substitutional Zn on an Si site near the amorphous SiO₂/amorphous InGaZnO₄ interface, 0.5 Å from interface 2 in a-SiO₂, coordinated by 4 O / DFT-HSE06 (remark: one site in one model; includes a wider rearrangement of the stack; not converged with the cell's size; this method missed its lab check) / thermodynamic charge-state transition energy (-1/-2) measured from the valence band top of amorphous InGaZnO₄: 1.45 eV / thermodynamic transition level (-1/-2), energy below the conduction band minimum of amorphous InGaZnO₄: 1.18 eV / thermodynamic charge-state transition energy (-1/-2) measured from the valence band top of amorphous SiO₂: 2.57 eV / thermodynamic transition level (-1/-2), energy below the conduction band minimum of amorphous SiO₂: 4.90 eV
gaseous ScCl3(thf), name: trichloro(tetrahydrofuran)scandium / binary-encounter-Bethe (BEB) theory on G0W0 levels//ωB97X-D3(BJ) (remark: not checked against measurements) / total electron-impact ionization cross section at 12 eV: 0.454 Å² / total electron-impact ionization cross section at 15 eV: 3.72 Å² / total electron-impact ionization cross section at 20 eV: 9.51 Å² / total electron-impact ionization cross section at 30 eV: 17.7 Å² / total electron-impact ionization cross section at 50 eV: 24.4 Å² / total electron-impact ionization cross section at 70 eV: 25.7 Å²
wurtzite GaN [P63mc], interstitial Ir, charge -1, atom: N with 3 Ga at 1.85 to 1.95 Å and 1 Ir at 2.10 Å, 2.1 Å from the defect / DFT-r2SCAN / N Bader charge q (ground state): -1.49 e / shift in the QTAIM atomic charge of N from its value in the defect-free crystal: 0.12 e
H_i near the Si₃N₄/Al₀.₂₅Ga₀.₇₅N interfaces (polar faces of Al₀.₂₅Ga₀.₇₅N), in the amorphous Si₃N₄ layer adjoining the N face of Al₀.₂₅Ga₀.₇₅N, (0001̄), 0.1 Å away from interface 2, the +1 charge state binding to 1 N, the -1 state to 1 Si / DFT-HSE06 (remark: one site in one model; the H stays a proton, with its electrons on the stack's own atoms; this method missed its lab check) / isotropic Si-29 hyperfine coupling constant of the atom with the largest spin density, charge state 0: -893.5 MHz
single O atom adsorbed on Ag(110) / r²SCAN+rVV10 (remark: this method missed its lab check on barriers) / lowest-barrier direction's hop activation energy: 0.145 eV / hopping barrier in the direction with the second-lowest diffusion barrier: 0.653 eV
the gas-phase ligand exchange MoOF4 + BCl3 → MoOClF3 + BCl2F / PW6B95-D3(BJ)//ωB97X-D3(BJ) (remark: not checked against measurements) / ΔH_r(T = 298 K): -46.2 kJ mol⁻¹
α-In₂Se₃-prototype Al₂Se₃ bilayer (top layer fourfold side up, bottom layer fourfold side down) sliding from AbBcA BaCcB to AbBcA CbAaC, stacking listed bottom to top, anions in uppercase / rev-vdW-DF2 (remark: not checked against measurements; sensitive to the choice of valence shells) / binding energy between the layers: 17.26 meV Å⁻² / critical shear stress for interlayer sliding: 290 MPa
Mo [Im3̄m], Cu-N pair (Cu on Mo's site and interstitial N), supercell with 108 lattice sites / DFT-r2SCAN (remark: not checked against measurements; the interaction reaches far, so further shells and periodic images may matter; only an order of magnitude, with no vibrational entropy) / equilibrium log₁₀[c_pair/(c_1 c_2)] in dilute solution at 100 °C (c_1 and c_2 for unpaired atoms, all concentrations per host atom): 11.2 / equilibrium log₁₀[c_pair/(c_1 c_2)] in dilute solution at 400 °C (c_1 and c_2 for unpaired atoms, all concentrations per host atom): 6.3
SiF₃N(CH₃)₂(ads) → N(CH₃)₂(ads) + SiF₃(ads) on mixed-terminated (Ni/Si) NiSi(111) / harmonic transition-state theory on rev-vdW-DF2 (remark: this method missed its lab check on barriers) / log10 of the fraction of gas-phase collisions with the surface that lead to reaction at 300 °C: -1.9
S-treated OSi2≡Si dangling bond near the interface of the HfO₂/SiO₂ bilayer on Si(001), top interface SiO₂/Si(001), no. 1, 0.6 Å on the Si side / HISS (remark: one site in one model; the site was built around H, so may be tight; a lower structure may be missing; the passivant also bonds to other atoms; its rebonding leaves an atom further out short of a bond; not checked against measurements) / binding energy of S relative to a free S atom (positive if bound), charge state 0 before and after binding: 3.45 eV / binding energy referenced to a single S atom in vacuum (p-type limit with E_F at the Si VBM, positive for exothermic binding): 2.95 eV / S binding energy with respect to the isolated atom, Fermi energy at the centre of the Si band gap (positive if binding is favourable): 3.45 eV
amorphous gallium zinc oxide with an atomic Ga:Zn ratio of 1:2, O atom (bonded to 4 Zn; 3.59 Å from the defect) at interstitial H (charge +1; as a hydroxyl; nearest metals Zn at 2.5 Å, Ga at 2.5 Å, Zn at 2.6 Å, Zn at 2.9 Å and Zn at 3.1 Å) / DFT-r2SCAN (remark: such values missed their lab check; a learned potential made the glass; the sign means little, as η is near 1) / ¹⁷O QCC (C_Q): 1.27 MHz / asymmetry parameter η of the electric field gradient tensor: 0.96
amorphous gallium zinc oxide with an atomic Ga:Zn ratio of 2:1, Zn atom (neighbours O at 1.86, 2.00, 2.09 and 2.29 Å; nearest metal Ga at 2.85 Å; 3.85 Å from the defect) at an O vacancy (charge +2; the missing O was bonded to 2 Ga and 2 Zn; nearest metals Ga at 2.1 Å, Ga at 2.3 Å, Zn at 2.4 Å, Zn at 2.7 Å and Ga at 3.6 Å) / HSE06 ΔSCF on r²SCAN geometries (remark: not checked against measurements; a learned potential made the glass; without the cell's charged background, about 0.2 eV higher per unit of positive charge) / ΔE_B(Zn 2p) with respect to the pristine-film Zn average: 0.26 eV
amorphous indium zinc oxide with an atomic In:Zn ratio of 2:1, In atom (bonded to 5 O and 1 H; to 6 O without the defect; 2.27 Å from the defect) at an O vacancy holding one H (charge +1; as H on metal; the missing O was bonded to 4 In; nearest metals In at 1.9 Å, In at 2.4 Å, In at 2.4 Å, In at 2.8 Å and Zn at 3.5 Å) / DFT-r2SCAN (remark: not checked against measurements; a learned potential made the glass; without the cell's charged background, about 0.2 eV higher per unit of positive charge; with the core hole its sign may differ) / initial-state chemical shift of the In 1s binding energy from its mean in the defect-free film: 0.08 eV / In 1s binding energy shift in the initial-state approximation, relative to the same atom without the defect: 0.27 eV
bare monoclinic ZrO2(-111), surface O atom (bonded to 2 Zr, and to Si of the adsorbate; 0.1 Å above the adsorbate-free surface's top heavy atom) beside intact adsorbed SiH(NMe2)3, coverage 0.75 per nm² / r²SCAN on r²SCAN+rVV10 geometries / ground-state QTAIM charge of O: -1.48 e / Bader atomic charge q(O) in the core-hole final state, hole charge counted: -0.88 e
rutile TiO₂ [P4₂/mnm], tungsten-for-titanium substitution (W_Ti), charge 0, spin 1, about Cs symmetry, nucleus: O with 1 W at 1.94 Å and 2 Ti at 1.96 to 2.06 Å, 2.06 Å from the atom with the most spin / DFT-HSE06 / isotropic part of the ¹⁷O hyperfine tensor: 3.09 MHz / ¹⁷O anisotropic hfi parameter (A∥ − a)/2: -1.65 MHz / eQV_zz/h at the ¹⁷O nucleus: 1.30 MHz / η_Q: 0.71 / N↑ − N↓ in the atom's Voronoi cell: 0.015 electrons / site-projected net spin of s character (PAW sphere): -0.001 electrons
splitting of Ir(CH₂CHCH₂)₃* into Ir(CH₂CHCH₂)₂* and CH₂CHCH₂* on the (211) face of iridium with preadsorbed oxygen at 7.7 × 10¹⁴ cm⁻², supercell area of 1.82 nm² / harmonic transition-state theory on RPBE//rev-vdW-DF2 (remark: may be too fast, as any rise to the separated fragments isn't counted) / log10 of the rate constant of the forward reaction in s⁻¹ at 200 °C: -12.2 / log10 of the rate constant of the forward reaction in s⁻¹ at 300 °C: -8.0 / log10 of the rate constant of the forward reaction in s⁻¹ at 400 °C: -5.0 / log10 of the reactive sticking coefficient at 300 °C, neglecting site blocking by the layer: -27.2
excess Al atom in non-crystalline GeSe, defect charge +2, ensemble average over cells / DFT-r2SCAN (remark: a learned potential made the glass; charge or spin leaves the guest in some cells) / Bader charge of Al at the start of migration: 2.20 e / net spin moment at the start of migration: 1 Bohr magnetons / Al nearest-neighbor distance before migration: 2.34 angstrom / network deformation energy of the glass in the initial configuration of the diffusion hop: 2.33 eV
solid C15H30N3S6Sb (SMILES CCN(CC)C(=S)[S][Sb]([S]C(=S)N(CC)CC)[S]C(=S)N(CC)CC), molecular solid with P21/c symmetry, 4-formula-unit primitive cell, idealized ordered version of a disordered crystal / r²SCAN-D4//rev-vdW-DF2 (remark: the same calculation in rev-vdW-DF2 missed its lab check on differences between like compounds; melting and decomposition are ignored; a very soft mode may overstate the entropy and pressure) / log10 VP (Pa, 25 °C): -10.4 / log10 VP (Pa, 275 °C): 3.4 / log10 VP (Pa, 325 °C): 4.8 / log10 VP (Pa, 375 °C): 5.9 / subl. temp. (VP = 1 mmHg): 507 K
initially bare β-Si3N4(10-10), after replacing 4.5 N per nm² by 3 Br each, removal of one surface atom as SiBr4(g), 1.32 nm² cell / HSE06//r²SCAN+rVV10 (remark: not checked against measurements; a rebuilt layer, which a real surface needn't reach; an upper bound) / lowest removal energy found among the sites, with any ligands supplied by the surface: 3.12 eV
single Co adatom on a 1-ML pseudomorphic Re overlayer on Ru(0001) / transition-state theory on PBEsol with r²SCAN+rVV10's prefactor (remark: not checked against measurements; the added element's arrangement is assumed) / site-to-site jump frequency per path along the easiest direction at 25 °C: 5e+06 s⁻¹ / site-to-site jump frequency per path along the easiest direction at 100 °C: 7.1e+07 s⁻¹ / site-to-site jump frequency per path along the easiest direction at 250 °C: 1.5e+09 s⁻¹ / site-to-site jump frequency per path along the easiest direction at 400 °C: 7.9e+09 s⁻¹
ZnO [P6₃mc], hexagonal wurtzite, one-dimensional strain perpendicular to (112̄0), lateral cell dimensions kept constant / DFT-r2SCAN / volume change at 1.2% tensile strain: 1.2 % / volume change at 3% tensile strain: 3.0 % / volume change at 6% tensile strain: 6.0 % / volume change at 9% tensile strain: 9.0 % / volume change at 12% tensile strain: 12.0 % / volume change at 15% tensile strain: 15.0 %
hydroxyl-terminated bixbyite In₂O₃(111) with 3.4 bridging OH groups per square nanometer, N atom (in C4H12NSi; bonded to 2 C and Si, and to In of the surface) of the adsorbed product of the step O-H* + SiH2(NEt2)2 → O-SiH2(NEt2)* + HNEt2, areal coverage of 0.56 per square nanometer / PBEsol ΔSCF on r²SCAN+rVV10 geometries (remark: not checked against measurements; the product may have lower forms) / N 1s core-level BE shift referenced to N bonded to 2 C and Si in the isolated BDEAS precursor: -0.49 eV
AlCl3 adsorbed on Al-terminated RuAl(100) precovered with 2.5 Me-amd per nm², 1.61 nm² cell, Me-amd: N,N'-dimethylacetamidinate / RPBE//rev-vdW-DF2 (remark: the same calculation in rev-vdW-DF2 missed its lab check on clean surfaces; the layer rearranges into a higher form than its reference, and a lower one may exist) / adsorbate binding energy (negative = attractive): -0.47 eV
2-atom W cluster on the bare GaAs(110) surface, putative global minimum, including any reaction with the surface / r²SCAN+rVV10 (remark: this method missed its lab check; may include a change of the surface itself; an atom lies within the surface; it reacts with the surface, and a lower structure may well be missing) / binding energy per atom relative to isolated adatoms (positive = bound): 0.77 eV
amorphous In-Ga-Zn oxide (In:Ga:Zn = 2:2:1), O atom (bonded to 2 In and 1 Ga; 3.06 Å from the defect) at interstitial H (charge +1; as a hydroxyl; nearest metals In at 2.7 Å, Zn at 2.9 Å, In at 3.0 Å, Zn at 3.0 Å and In at 3.0 Å) / HSE06 on r²SCAN geometries (remark: such values missed their lab check; a learned potential made the glass; includes a lasting rearrangement of the glass) / ¹⁷O QCC (C_Q): 5.22 MHz
alpha-cristobalite SiO₂ (101) surface, single silanol coverage 4.9 /nm², reaction O-Ta(NMe2)4* + O3 → O-Ta(NMe2)3(NMeCH2-OOOH)* (oxidant's insertion; following O-H* + Ta(NMe2)5 → O-Ta(NMe2)4* + HNMe2; the grafted Ta is bonded to one O of the surface), 1.63 nm² supercell / ωB97M-V//r²SCAN+rVV10 (remark: not checked against measurements; an electron probably moves on adsorption; the surface has already gained unpaired spins) / precursor-state adsorption energy before reaction (negative = bound): -1.40 eV
CH₃N* → CH₂N* + H* on θ-CuAl₂(101) (Al/Cu-terminated) / optB88-vdW//rev-vdW-DF2 (remark: not checked against measurements) / reaction energy relative to isolated adsorbed species, without coadsorbate interactions: 0.55 eV
gas-phase proton-transfer reaction SiH₂FN(CH₃)₂ + HF → SiHF₂N(CH₃)₂ + H₂ / ωB97M-V//ωB97X-D3(BJ) / transmission coefficient κ (Eckart tunneling, highest TS, 100 °C): 1.9 / transmission coefficient κ (Eckart tunneling, highest TS, 200 °C): 1.5 / transmission coefficient κ (Eckart tunneling, highest TS, 300 °C): 1.3 / transmission coefficient κ (Eckart tunneling, highest TS, 400 °C): 1.2
aqueous cleavage of the Si-O bond of SiF-O at a bridgehead of the cage Si(OSiH2O)3SiH (a cluster model of SiO2) by HF2⁻, extra explicit waters: 3, etchant: 1 M, mechanism: associative / B3LYP-D4/C-PCM (remark: this method missed its lab check) / ΔG at 25 °C from the lower to the upper of the two points defining the ωB97M-V barrier: 53.8 kJ mol⁻¹
amorphous Al₂O₃ bearing 7.2 OH groups per square nanometer, Zr atom (in C11H24N3Zr; bonded to 3 N and 5 C, and to O of the surface) of reacted ZrCp(NMe2)3 (turned into C11H24N3Zr (with H from the slab, on O)), areal coverage of 0.45 per square nanometer / HSE06 ΔSCF on r²SCAN+rVV10 geometries (remark: its lab check passed, but had no case like this; one small patch, and a learned potential made the glass; the surface is metastable, as it has a lower form; its calibration, in a metal, may not carry over; other products may be lower; less sure for a transition metal in a compound) / Zr 3d5/2 BE (vs. E_vac of the adsorbate-free surface, one-point calibration to experiment): 186.28 eV
reactant complex of the gas-phase oxidative addition TaHCp2 + HF → TaH2Cp2F, spin multiplicity 3 / PBE0-D3(BJ)//ωB97X-D3(BJ) (remark: not checked against measurements; strong spin-orbit coupling is left out) / relative enthalpy at 298 K (vs. separated reactants): -40.6 kJ mol⁻¹
W [Im-3m], interstitial Ar, most stable site, Ar next to 4 W / DFT-r2SCAN (remark: rough, from a coarse k-mesh) / trace of the relaxation volume tensor: 21.0 Å^3